Q: What does r2SCAN meta-GGA give for an O atom (bonded to 3 In and 1 Ga; 3.06 Å from the defect) at an O vacancy holding one H (charge +1; as H on metal; the missing O was bonded to 1 In and 2 Ga; nearest metals Ga at 1.6 Å, In at 2.2 Å, Ga at 2.8 Å, In at 3.4 Å and Ga at 3.6 Å) in amorphous In-Ga oxide (In:Ga = 1:1) (remark: such values missed their lab check; a learned potential made the glass; includes a lasting rearrangement of the glass)?
A: The quadrupole coupling C_Q of ¹⁷O is 2.02 MHz and the field-gradient asymmetry η is 0.40.

Task: estimate the LAK on r²SCAN geometries result for a Ga atom (neighbours O at 1.81, 1.81, 1.82 and 2.00 Å; nearest metal Ga at 2.76 Å; 2.07 Å from the defect) at an O vacancy (charge +2; the missing O was bonded to 2 Ga and 1 Zn; nearest metals Ga at 2.1 Å, Zn at 2.1 Å, Ga at 2.5 Å, Zn at 2.8 Å and Ga at 3.1 Å) in amorphous Ga-Zn-O with Ga:Zn = 2:1 (remark: such values missed their lab check; a learned potential made the glass; includes a lasting rearrangement of the glass).
Answer: quadrupole coupling C_Q of ⁷¹Ga 40.8 MHz and field-gradient asymmetry η 0.39

Q: What does DFT-LDA give for a bilayer of GaSe-type In2SeTe (Se-In-In-Te from the bottom) sliding from AbbA BaaB to AbbA CbbC stacking (stacking order: bottom → top, anions: uppercase) (remark: not checked against measurements; the LDA lacks long-range dispersion)?
A: The interlayer binding energy (in AbbA CbbC stacking) is 11.29 meV/Å².

Q: What does HSE06 hybrid DFT give for a nearest-neighbor Ca_Hf–Ti_Hf pair in monoclinic HfO2 (most stable geometry for each charge state) (remark: not checked against measurements)?
A: The lowest principal value of the elastic dipole (positive if it expands the crystal) (charge -2, Fermi level at the valence band top) is -0.4 eV, the middle principal value of the elastic dipole (positive if it expands the crystal) (charge -2, Fermi level at the valence band top) is 4.3 eV and the highest principal value of the elastic dipole (positive if it expands the crystal) (charge -2, Fermi level at the valence band top) is 14.3 eV.

Q: What does HSE06 hybrid DFT give for Zn_Ga in beta-Ga2O3 (gallium site having 4 oxygen neighbours, mean distance 1.84 Å, excess of spin-up over spin-down worth 2 μB at charge +1 and 1 μB at charge 0, charge 0 relaxed to a metastable form) (remark: such energies were too low in their lab check)?
A: The vertical emission energy if radiative (electron capture at charge +1) is 2.20 eV.

Q: What does HSE06 on r²SCAN geometries give for an In atom (neighbours O at 2.07, 2.11, 2.12, 2.16 and 2.18 Å; nearest metal Zn at 3.00 Å; 5.28 Å from the defect) at an O vacancy holding one H (charge 0; as H on metal; the missing O was bonded to 2 Ga and 1 Zn; nearest metals Ga at 1.7 Å, Zn at 1.9 Å, Ga at 2.3 Å, Zn at 3.0 Å and In at 3.4 Å) in amorphous In-Ga-Zn oxide (In:Ga:Zn = 2:1:2) (remark: not checked against measurements; a learned potential made the glass; it may ionize in a larger cell; this method's Ga and In couplings were 30 to 70% too small in two measured radicals; the isotropic part lacks core polarization; this form is never the stable one in HSE06)?
A: The isotropic ¹¹⁵In hyperfine coupling is 201 MHz, the principal ¹¹⁵In hyperfine value (smallest in size) is 196 MHz, the principal ¹¹⁵In hyperfine value (middle in size) is 197 MHz and the principal ¹¹⁵In hyperfine value (largest in size) is 209 MHz.

Q: What does r2SCAN meta-GGA give for B_i diffusion in MoP (#187) (at the highest-energy saddle point for 3D diffusion, B coordinated by 2 P and 2 Mo)?
A: The Bader charge of B is -0.12 e and the Bader volume of B is 7.0 Å³.

Q: What does r²SCAN+rVV10 give for the band of the O-H stretch of weakly hydrogen-bonded OH bonded to Si (the lower in wavenumber of 2 such; 3 modes per cell) at the reacting site before the step O-SiMe3* + BCl3 → O-BCl2* + SiMe3Cl (earlier: SiMe3(NMe2) binds at O-H and loses NMe2 as HNMe2) on α-cristobalite SiO2(101) with 4.9 single silanols per nm² (1.6 nm² cell) (remark: such values missed their lab check in r2SCAN+rVV10; rough for a hydrogen-bonded group)?
A: The anharmonic wavenumber (Morse estimate) is 3495 cm-1.

Task: estimate the LAK on r²SCAN geometries result for an O atom (bonded to 1 In, 1 Ga and 1 Zn; 3.29 Å from the defect) at an O vacancy (charge +2; the missing O was bonded to 1 Ga and 3 Zn; nearest metals Ga at 1.8 Å, Zn at 2.0 Å, Zn at 2.3 Å, Zn at 2.5 Å and Ga at 2.9 Å) in a-InGaZnO (In:Ga:Zn = 1:1:4) (remark: such values missed their lab check; a learned potential made the glass).
Answer: quadrupole coupling C_Q of ¹⁷O 4.00 MHz

Task: estimate the r²SCAN ΔSCF on r²SCAN+rVV10 geometries result for an N atom (in C2H6N; bonded to 2 C, and to 2 Zn of the surface) of the adsorbed product of the step Zr(NMe2)4 → Zr(NMe2)3* + NMe2* on clean wurtzite ZnO(10-10) (adsorbate coverage of 0.75 per nm²) (remark: not checked against measurements; the product may have lower forms).
Answer: core-level N 1s binding-energy shift (relative to N bonded to 2 C and Zr in gaseous Zr(NMe2)4) 0.29 eV, initial-state part of the N 1s shift (relative to N bonded to 2 C and Zr in gaseous Zr(NMe2)4) 1.56 eV and final-state (screening) part of the N 1s shift (relative to N bonded to 2 C and Zr in gaseous Zr(NMe2)4) -1.27 eV

Q: What does PBE0-D3(BJ) on r²SCAN+rVV10 geometries give for glassy MgAl2O4 (for a set of 5 structural models, each with 105 atoms) (remark: a learned potential made the glass)?
A: The computed median gap at Γ with tail states is 5.84 eV.

Q: What does optB88-vdW//rev-vdW-DF2 give for H loss from SiH2I2* to give SiHI2* and H* on the Si-terminated (10-12) facet of TaSi2 already carrying 7.9 Br adatoms per nm² (surface cell area 1.53 nm²) (remark: the same calculation in rev-vdW-DF2 missed its lab check on clean surfaces' barriers; the surface itself rearranges; an adsorbed state may be short-lived; it may split as it lands; the layer has a lower arrangement that the search missed; the layer rearranges into a higher form than its reference, and a lower one may exist; may include a further rebuilding of the surface; the barrier may be far too high, as the top wasn't joined to the reactant; no saddle, as the path falls straight to the products)?
A: The energy of the proposed path's top above the adsorbed reactant is 2.37 eV.